## Li2Cu [Fmmm], spin-orbit: if heavy
r²SCAN with the coupling to phonons results
electronic heat capacity coefficient calculated with r2SCAN, after any correction for spin-orbit interaction: 3.19 mJ/(mol K²)

## (001)-oriented NaCu5V2S8 surface [P-42m]
DFT-r2SCAN results
remark: may be polar
specific surface energy: 0.33 J/m²

## CdSnP2 [P-4m2], temperature: 300, grain: 20, mass of: Cd, mass: 65.4
Boltzmann equation in PET-MAD, on a structure that the potential relaxed and DFT didn't, with Cd's mass set to 65.4 results
κ_C/(κ_P + κ_C) at T = 300 K (MLIP-based phonon BTE, mass substitution on one element): 0.10 %
MLP-BTE ratio of four-phonon to total scattering for heat-conducting modes at T = 300 K, with the mass of one atomic species altered: 25.8 %
phonon mean free path at 50% cumulative lattice thermal conductivity at 300 K (BTE, machine-learning potential, one element's mass changed): 296.2 nm
κ_lat(300 K) along the a axis from the BTE with MLIP force constants and mass substitution on one element: 30.75 W/m·K
κ_L along b at 300 K (BTE, MLIP, one element's mass modified): 30.75 W/m·K
c-axis κ_L at 300 K (MLIP, phonon BTE, one element's mass modified): 28.62 W/m·K

## LaBiTc2O10 [P1]
DFT-r2SCAN results
atomic volume: 15.7 Å3/atom

## (100)-oriented Cs2Bi2V2MoO12 surface [Cc]
DFT-r2SCAN results
specific surface energy: 0.31 J/m²

## Li2MgSc4Si8O24 [C2/m]
DFT-r2SCAN results
ΔH_f: -3.19 eV per atom

## (010)-oriented Mg2AlTaN4 surface [Pc]
DFT-r2SCAN results
ionization potential (IP): 5.25 eV

## LiCaPbInSe4 [Imma]
DFT-HSE06 results
theoretical E_g (direct): 1.05 eV